Simulation summary

Crystal; System; Theory; Remark; Result
free pair of neutral helium and silver atoms; zero of energy at infinitely separated atoms, lowest electronic state obtained; scalar-relativistic MP2; not checked against measurements; "interatomic potential at 2.2 Å 0.315 eV; interatomic potential at 2.4 Å 0.190 eV; interatomic potential at 2.6 Å 0.111 eV; interatomic potential at 2.8 Å 0.063 eV"
free pair of neutral aluminum and osmium atoms; zero of energy at infinitely separated atoms, lowest electronic state obtained; scalar-relativistic r2SCAN; "not checked against measurements; lacks spin-orbit coupling, which matters here"; "interatomic potential at 1.5 Å 10.53 eV; interatomic potential at 1.6 Å 5.769 eV; interatomic potential at 1.8 Å 0.111 eV; interatomic potential at 2 Å -2.160 eV; interatomic potential at 2.2 Å -3.002 eV"